DFT results

Formula  Symmetry  Case  Theory  Remark  Ionization energy [eV]  expt.
Be2Si2As3P  C2, no. 5  (11-1) surface plane, terminated by BeSiAsP over SiAs, from the bulk band edges  r²SCAN  -  5.47  -
Sr2CaO3  P-3m1  (10-12) surface, ending in Sr2CaO3 over Sr2CaO3, from the bulk band edges  r²SCAN  -  4.07  -
wadeite-type Rb2TiSi3O9  -  (10-12) surface plane, terminated by O (out of SiO) over O (out of RbO), O, Rb (out of RbO), O, Si, Si (out of SiO) and Rb, from the bulk band edges  HSE06  -  7.15  -
β-Si3N4  P63/m, no. 176  (11-20) surface plane, terminated by a half-occupied layer of N over Si, from the bulk band edges  r²SCAN  -  6.05  -
Ba2ZnMoO6  Fm-3m, no. 225  (110) surface plane, terminated by 2 O over Ba2ZnMoO2, from the bulk band edges  HSE06  -  6.97  -
MgGeP2  I-42d  (110) surface, ending in P over MgGe, from the bulk band edges  HSE06  -  5.76  -
zircon ScVO4  -  (101) surface plane, terminated by Sc over 2 O, from the bulk band edges  HSE06  -  7.59  -
InGa7Sb8  F-43m, no. 216  (110) surface plane, terminated by Ga4Sb4 over InGa3Sb4, from the bulk band edges  HSE06  -  4.79  -
C16H14N2O4Pb  C2/c, no. 15  (010) surface plane, terminated by 2 O over 2 H, from the bulk band edges  r2SCAN+rVV10  -  6.34  -
K2MnF4  I4/mmm  (101) surface, ending in half a plane of F over K, from the bulk band edges  r2SCAN+U  -  4.43  -
Ag2InGaSe4  I-4, no. 82  (101) surface plane, terminated by Ag over Se, from the bulk band edges  HSE06  -  5.86  -
CsTmSiS4  P212121  (011) surface, ending in S (out of 3 S) over half a plane of Tm, S, Si, 2 S (out of 3 S) and Cs, from the bulk band edges  HSE06  4f levels left out  6.43  -
Y2VO4(PO4)  I-4m2, no. 119  (310) surface plane, terminated by O over O, YVO (out of YVO2) and O, from the bulk band edges  r²SCAN  -  7.99  -
BaBi2F8  C2/m, no. 12  (001) surface plane, terminated by F over 2 F, from the bulk band edges  HSE06  -  7.76  -
LaInPO  R-3m, no. 166  (0001) surface plane, terminated by O over La, from the bulk band edges  HSE06  -  3.66  -
Rb2AgVS4  Fddd, no. 70  (001) surface plane, terminated by Rb over 2 S, from the bulk band edges  r2SCAN+rVV10  -  4.64  -
Sr2Cu2CoO2S2  I4/mmm, no. 139  (103) surface plane, terminated by CoO over Sr, from the bulk band edges  r²SCAN  -  3.91  -
breyite (CaSiO3)  P-1, no. 2  (100) surface plane, terminated by O (out of CaO) over O, Ca (out of CaO) and SiO, from the bulk band edges  r²SCAN  -  7.77  -
Sr2YbTaO6  P21/c, no. 14  (001) surface plane, terminated by O over 2 Sr, from the bulk band edges  r²SCAN  -  3.74  -
BaAu2S2  I41/amd, no. 141  (101) surface plane, terminated by a half-occupied layer of Au over BaS, from the bulk band edges  HSE06  -  4.94  -
Ga3AlP4  P-43m, no. 215  (210) surface plane, terminated by a half-occupied layer of GaAl over 2 P, from the bulk band edges  r²SCAN  -  5.49  -
USb2O6  C2/m  (001) surface, ending in O over Sb, from the bulk band edges  r2SCAN+rVV10  -  5.87  -
ZnS  P3m1, no. 156  (10-10) surface plane, terminated by ZnS (out of Zn3S3) over Zn2S2, from the bulk band edges  HSE06  -  6.81  ZnS (phase not stated): ionisation energy 7.5 eV
TlCl2  I41/a  (001) surface, ending in Cl over Tl, from the bulk band edges  r2SCAN+rVV10  -  7.55  -